DFT results

With LDA, we obtain for tetragonal LiMgRh$_{8}$Zn$_{2}$Ga$_{4}$ in I4/mmm (remark: doubtful: it includes the strain energy of another functional's geometry) a formation enthalpy of -0.60 eV per atom.

With PET-OMat-S (machine-learned potential), we obtain for cubic Sc-Fe-Sn compound Sc$_{3}$FeSn in Pm$\bar{3}$m a formation enthalpy of -0.17 eV per atom.

With PBEsol, we obtain for cubic Ir-V-Al compound Ir$_{2}$VAl in Fm$\bar{3}$m a formation enthalpy of -0.54 eV per atom.

With PET-OMat-S (machine-learned potential), we obtain for orthorhombic C$_{2}$Cl$_{4}$N$_{3}$Bi in Cmcm (remark: doubtful: it includes the strain energy of another functional's geometry) a formation enthalpy of -0.05 eV per atom.

Calculations on orthorhombic Ta-W-Ru compound Ta$_{6}$W$_{5}$Ru in Immm with optB86b-vdW (remark: doubtful: it includes the strain energy of another functional's geometry) yield a formation enthalpy of -0.17 eV per atom.

With r2SCAN, we obtain for Co8PtIr in P3m1 (remark: doubtful: it includes the strain energy of another functional's geometry) a formation enthalpy of 0.03 eV per atom.

With MS-PBEl, we obtain for monoclinic silver manganese fluoride (Ag$_{3}$MnF$_{7}$) in Cm (remark: doubtful: it includes the strain energy of another functional's geometry) a formation enthalpy of -1.54 eV per atom.

Calculations on triclinic C$_{6}$Cl$_{4}$F$_{8}$N$_{2}$O$_{6}$ in P$\bar{1}$ with LDA (remark: doubtful: it includes the strain energy of another functional's geometry) yield a formation enthalpy of -0.98 eV per atom.